DFT results

amorphous SiOCN (hydrogen content 11 at.%, cell composition Si₄₀O₄₀N₁₈C₁₀H₁₄), reaction Si-C + HF → Si-F + H-C of one molecule with one Si-C bond, at one 1.84 Å bond picked for a low transition state, with the attacked Si bonded to 2 O, 1 N and 1 C, and the leaving C to 4 Si at angles of 96°, 103° and 119° to the bond / r2SCAN on r2SCAN+rVV10 geometries (remark: not checked against measurements; the glass is a bond-switching model) / pre-reactive complex energy relative to the separated reactants (free molecule and empty glass): -0.40 eV
Si₂₇C₁₈O₄₅H₅₄ supercell representing low-k OSG (SiCOH) with 2 terminal methyls per 3 Si, reaction Si-CH3 + HCl → Si-Cl + CH4 of one molecule with one Si-CH3 bond, at one 1.84 Å bond picked for a low transition state, with the attacked Si bonded to 3 O and 1 C, and the leaving C to 3 H and 1 Si at angles of 109°, 112° and 112° to the bond / r2SCAN on r2SCAN+rVV10 geometries (remark: not checked against measurements; the glass is a bond-switching model) / pre-reactive complex energy relative to the separated reactants (free molecule and empty glass): -0.15 eV
a-Al₂SiO₅, reaction Si-O + H2O → Si-OH + H-O of one molecule with one Si-O bond, at one 1.6 Å bond picked as typical, with the attacked Si bonded to 4 O, and the leaving O to 2 Si at an angle of 137° to the bond / r2SCAN+rVV10 (remark: not checked against measurements; a learned potential made the glass; other bonds change too; the search is unsure in glasses with a metal) / pre-reactive complex energy relative to the separated reactants (free molecule and empty glass): -0.68 eV
amorphous TiO2, reaction Ti-O + H2O → Ti-OH + H-O of one molecule with one Ti-O bond, at one 1.88 Å bond picked for a low transition state, with the attacked Ti bonded to 5 O, and the leaving O to 3 Ti at angles of 101° and 127° to the bond / r2SCAN+rVV10 (remark: not checked against measurements; a learned potential made the glass; other bonds change too; the search is unsure in glasses with a metal) / pre-reactive complex energy relative to the separated reactants (free molecule and empty glass): -1.04 eV
hydrogenated amorphous silicon carbonitride (SiCN:H) with 39% H (modelled as Si36N22C28H54), reaction Si-N + H2 → Si-H + H-N of one molecule with one Si-N bond, at one 1.78 Å bond picked as typical, with the attacked Si bonded to 3 N and 1 C, and the leaving N to 3 Si at angles of 120° and 125° to the bond / rev-vdW-DF2 on r2SCAN+rVV10 geometries (remark: not checked against measurements; the glass is a bond-switching model) / pre-reactive complex energy relative to the separated reactants (free molecule and empty glass): -0.07 eV
amorphous SiO₂ (OH/Si = 1/6, modeled as Si₃₆O₇₅H₆), reaction Si-O + HCl → Si-Cl + H-O of one molecule with one Si-O bond, at one 1.64 Å bond picked for a low transition state, with the attacked Si bonded to 4 O, and the leaving O to 2 Si at an angle of 125° to the bond / r2SCAN on r2SCAN+rVV10 geometries (remark: not checked against measurements; the glass is a bond-switching model) / pre-reactive complex energy relative to the separated reactants (free molecule and empty glass): -0.18 eV
a-SiN:H ([H] = 20 at.%, cell composition Si₄₄N₆₂H₂₆), reaction Si-N + CH3OH → Si-OCH3 + H-N of one molecule with one Si-N bond, at one 1.79 Å bond picked for a low transition state and for a low product, with the attacked Si bonded to 1 H and 3 N, and the leaving N to 1 H and 2 Si at angles of 109° and 136° to the bond / rev-vdW-DF2 on r2SCAN+rVV10 geometries (remark: not checked against measurements; the glass is a bond-switching model; includes a lasting rearrangement of the glass) / pre-reactive complex energy relative to the separated reactants (free molecule and empty glass): 0.33 eV
Si₅₂N₅₆H₁₆ supercell representing Si-rich amorphous SiN:H with 13 at% H, reaction Si-Si + HF → Si-F + H-Si of one molecule with one Si-Si bond, at one 2.56 Å bond picked for a low transition state, with the attacked Si bonded to 1 H, 2 N and 1 Si, and the leaving Si to 1 N and 3 Si at angles of 89°, 118° and 126° to the bond / r2SCAN+rVV10 (remark: not checked against measurements; the glass is a bond-switching model) / pre-reactive complex energy relative to the separated reactants (free molecule and empty glass): -0.73 eV
amorphous SiC:H dielectric whose H atomic fraction is 42% (represented by Si₄₀C₄₄H₆₀), reaction Si-CH3 + HCl → Si-Cl + CH4 of one molecule with one Si-CH3 bond, at one 1.88 Å bond picked for a low transition state and as typical, with the attacked Si bonded to 4 C, and the leaving C to 3 H and 1 Si at angles of 106°, 108° and 120° to the bond / r2SCAN on r2SCAN+rVV10 geometries (remark: not checked against measurements; the glass is a bond-switching model) / pre-reactive complex energy relative to the separated reactants (free molecule and empty glass): 0.58 eV
a-Al₂O₃, reaction Al-O + HBr → Al-Br + H-O of one molecule with one Al-O bond, at one 1.74 Å bond picked as typical, with the attacked Al bonded to 4 O, and the leaving O to 3 Al at angles of 114° and 116° to the bond / r2SCAN+rVV10 (remark: not checked against measurements; a learned potential made the glass; other bonds change too; the search is unsure in glasses with a metal) / pre-reactive complex energy relative to the separated reactants (free molecule and empty glass): 1.63 eV
amorphous SiO2 of ordinary density, built by bond switching, reaction Si-O + HF → Si-F + H-O of one molecule with one Si-O bond, at one 1.61 Å bond picked as typical, with the attacked Si bonded to 4 O, and the leaving O to 2 Si at an angle of 141° to the bond / r2SCAN+rVV10 (remark: not checked against measurements; the glass is a bond-switching model) / pre-reactive complex energy relative to the separated reactants (free molecule and empty glass): -0.35 eV
hydrogenated amorphous silicon carbonitride (SiCN:H) with 21% H (modelled as Si46N32C26H28), reaction Si-H + HF → Si-F + H2 of one molecule with one Si-H bond, at one 1.49 Å bond picked as typical, with the attacked Si bonded to H at 1.49, N at 1.87, C at 1.88 and C at 1.98 Å, and the leaving H to 1 Si / rev-vdW-DF2 on r2SCAN+rVV10 geometries (remark: not checked against measurements; the glass is a bond-switching model; this glass's gap and easiest reactions may be those of defects) / pre-reactive complex energy relative to the separated reactants (free molecule and empty glass): -0.43 eV
hydrogenated amorphous silicon, with 10% H (modelled as H12Si108), reaction Si-Si + H2 → Si-H + H-Si of one molecule with one Si-Si bond, at one 2.33 Å bond picked as typical, with the attacked Si bonded to 4 Si, and the leaving Si to 4 Si at angles of 89°, 111° and 134° to the bond / PBE0-D3(BJ) on r2SCAN+rVV10 geometries (remark: not checked against measurements; a learned potential made the glass; some cells of the glass have a lower form) / pre-reactive complex energy relative to the separated reactants (free molecule and empty glass): -0.16 eV
borosilicate glass with four B to 15 Si (modelled as Si30B8O72), reaction Si-O + HF → Si-F + H-O of one molecule with one Si-O bond, at one 1.63 Å bond picked as typical, with the attacked Si bonded to 4 O, and the leaving O to 2 Si at an angle of 126° to the bond / r2SCAN+rVV10 (remark: not checked against measurements; the glass is a bond-switching model) / pre-reactive complex energy relative to the separated reactants (free molecule and empty glass): -0.38 eV
amorphous organosilicate dielectric (SiCOH) with a CH₂ bridge fraction of 0.25 (model composition Si₃₂C₁₆O₄₈H₃₂), reaction Si-O + HBr → Si-Br + H-O of one molecule with one Si-O bond, at one 1.62 Å bond picked for a low product, with the attacked Si bonded to 4 O, and the leaving O to 2 Si at an angle of 131° to the bond / r2SCAN on r2SCAN+rVV10 geometries (remark: not checked against measurements; the glass is a bond-switching model) / pre-reactive complex energy relative to the separated reactants (free molecule and empty glass): -0.16 eV
amorphous SiBCN (hydrogen content 8 at.%, cell composition Si₂₈B₂₄N₅₄C₈H₁₀), reaction Si-C + NH3 → Si-NH2 + H-C of one molecule with one Si-C bond, at one 1.88 Å bond picked as typical, with the attacked Si bonded to 3 N and 1 C, and the leaving C to 1 B and 3 Si at angles of 77°, 99° and 115° to the bond / r2SCAN+rVV10 (remark: not checked against measurements; the glass is a bond-switching model; other bonds change too; this glass's gap and easiest reactions may be those of defects; counted from a lower form of the glass) / pre-reactive complex energy relative to the separated reactants (free molecule and empty glass): -0.93 eV
amorphous sp²-BN, reaction B-N + NH3 → B-NH2 + H-N of one molecule with one B-N bond, at one 1.46 Å bond picked as typical, with the attacked B bonded to 3 N, and the leaving N to 3 B at angles of 106° and 128° to the bond / rev-vdW-DF2 on r2SCAN+rVV10 geometries (remark: not checked against measurements; the glass is a bond-switching model; other bonds change too; the molecule is no longer intact at the start) / pre-reactive complex energy relative to the separated reactants (free molecule and empty glass): 0.01 eV
FSG (SiOF) with 7 at.% F (modeled as Si₃₆F₈O₆₈), reaction Si-O + HF → Si-F + H-O of one molecule with one Si-O bond, at one 1.63 Å bond picked for a low transition state, with the attacked Si bonded to 4 O, and the leaving O to 2 Si at an angle of 132° to the bond / rev-vdW-DF2 on r2SCAN+rVV10 geometries (remark: not checked against measurements; the glass is a bond-switching model) / pre-reactive complex energy relative to the separated reactants (free molecule and empty glass): -0.44 eV
amorphous Si2N2O, reaction Si-O + H2O → Si-OH + H-O of one molecule with one Si-O bond, at one 1.61 Å bond picked as typical, with the attacked Si bonded to 3 O and 1 N, and the leaving O to 2 Si at an angle of 122° to the bond / PBE0-D3(BJ) on r2SCAN+rVV10 geometries (remark: not checked against measurements; a learned potential made the glass) / pre-reactive complex energy relative to the separated reactants (free molecule and empty glass): -0.12 eV
Si₃₂P₄O₇₄ supercell representing PSG with Si/P = 8, reaction P-O + H2 → P-H + H-O of one molecule with one P-O bond, at one 1.58 Å bond picked for a low transition state, with the attacked P bonded to 4 O, and the leaving O to 1 P and 1 Si at an angle of 143° to the bond / r2SCAN on r2SCAN+rVV10 geometries (remark: not checked against measurements; the glass is a bond-switching model) / pre-reactive complex energy relative to the separated reactants (free molecule and empty glass): 0.07 eV
amorphous silicon oxycarbide with 9% C and no H (modelled as Si42C10O64), reaction Si-C + H2O → Si-OH + H-C of one molecule with one Si-C bond, at one 1.89 Å bond picked as typical, with the attacked Si bonded to 2 O and 2 C, and the leaving C to 4 Si at angles of 84°, 103° and 112° to the bond / r2SCAN on r2SCAN+rVV10 geometries (remark: not checked against measurements; the glass is a bond-switching model) / pre-reactive complex energy relative to the separated reactants (free molecule and empty glass): 0.23 eV
a-CaMgSi₂O₆, reaction Ca-O + H2O → Ca-OH + H-O of one molecule with one Ca-O bond, at one 2.24 Å bond picked for a low transition state, with the attacked Ca bonded to 5 O, and the leaving O to 1 Si, 1 Mg and 1 Ca at angles of 99° and 107° to the bond / rev-vdW-DF2 on r2SCAN+rVV10 geometries (remark: not checked against measurements; a learned potential made the glass; other bonds change too; the search is unsure in glasses with a metal) / pre-reactive complex energy relative to the separated reactants (free molecule and empty glass): -0.58 eV
a-Hf₂Si₂O₅N₂, reaction Hf-N + NH3 → Hf-NH2 + H-N of one molecule with one Hf-N bond, at one 2 Å bond picked as typical, with the attacked Hf bonded to 5 O and 1 N, and the leaving N to 2 Si and 1 Hf at angles of 100° and 139° to the bond / r2SCAN+rVV10 (remark: not checked against measurements; a learned potential made the glass; other bonds change too; the search is unsure in glasses with a metal) / pre-reactive complex energy relative to the separated reactants (free molecule and empty glass): 0.28 eV
amorphous SiOₓ with x = 1.75 (modelled as Si40O70), reaction Si-Si + HF → Si-F + H-Si of one molecule with one Si-Si bond, at one 2.32 Å bond picked as typical, with the attacked Si bonded to 3 O and 1 Si, and the leaving Si to 2 O and 2 Si at angles of 106°, 106° and 117° to the bond / PBE0-D3(BJ) on r2SCAN+rVV10 geometries (remark: not checked against measurements; the glass is a bond-switching model) / pre-reactive complex energy relative to the separated reactants (free molecule and empty glass): 0.09 eV
a-MgSiO₃, reaction Si-O + NH3 → Si-NH2 + H-O of one molecule with one Si-O bond, at one 1.65 Å bond picked for a low transition state, with the attacked Si bonded to 4 O, and the leaving O to 1 Si and 2 Mg at angles of 93° and 113° to the bond / r2SCAN+rVV10 (remark: not checked against measurements; a learned potential made the glass; other bonds change too; the search is unsure in glasses with a metal) / pre-reactive complex energy relative to the separated reactants (free molecule and empty glass): -0.98 eV
methylated silica glass (SiCOH) with equal numbers of methyl groups and Si atoms (simulation cell Si₂₂C₂₂O₃₃H₆₆), reaction Si-CH3 + H2O → Si-OH + CH4 of one molecule with one Si-CH3 bond, at one 1.84 Å bond picked as typical, with the attacked Si bonded to 3 O and 1 C, and the leaving C to 3 H and 1 Si at angles of 109°, 112° and 112° to the bond / r2SCAN on r2SCAN+rVV10 geometries (remark: not checked against measurements; the glass is a bond-switching model) / pre-reactive complex energy relative to the separated reactants (free molecule and empty glass): -0.14 eV
a-InGaZnO₄, reaction Ga-O + H2 → Ga-H + H-O of one molecule with one Ga-O bond, at one 2.13 Å bond picked for a low transition state, with the attacked Ga bonded to 5 O, and the leaving O to 2 Zn, 1 In and 1 Ga at angles of 93°, 121° and 129° to the bond / rev-vdW-DF2 on r2SCAN+rVV10 geometries (remark: not checked against measurements; a learned potential made the glass; the search is unsure in glasses with a metal) / pre-reactive complex energy relative to the separated reactants (free molecule and empty glass): 0.63 eV
borophosphosilicate glass with three B and two P to 14 Si (modelled as Si28B6P4O75), reaction Si-O + H2 → Si-H + H-O of one molecule with one Si-O bond, at one 1.6 Å bond picked for a low transition state, with the attacked Si bonded to 4 O, and the leaving O to 2 Si at an angle of 149° to the bond / r2SCAN on r2SCAN+rVV10 geometries (remark: not checked against measurements; the glass is a bond-switching model) / pre-reactive complex energy relative to the separated reactants (free molecule and empty glass): 0.22 eV
a-HfO₂, reaction Hf-O + CH3OH → Hf-OCH3 + H-O of one molecule with one Hf-O bond, at one 2.17 Å bond picked as typical, with the attacked Hf bonded to 7 O, and the leaving O to 4 Hf at angles of 101°, 106° and 130° to the bond / PBE0-D3(BJ) on r2SCAN+rVV10 geometries (remark: not checked against measurements; a learned potential made the glass; other bonds change too; the search is unsure in glasses with a metal) / pre-reactive complex energy relative to the separated reactants (free molecule and empty glass): 2.14 eV
amorphous ZrO2, reaction Zr-O + NH3 → Zr-NH2 + H-O of one molecule with one Zr-O bond, at one 2.05 Å bond picked as typical, with the attacked Zr bonded to 7 O, and the leaving O to 3 Zr at angles of 98° and 140° to the bond / rev-vdW-DF2 on r2SCAN+rVV10 geometries (remark: not checked against measurements; a learned potential made the glass; other bonds change too; the search is unsure in glasses with a metal; includes a lasting rearrangement of the glass) / pre-reactive complex energy relative to the separated reactants (free molecule and empty glass): 1.50 eV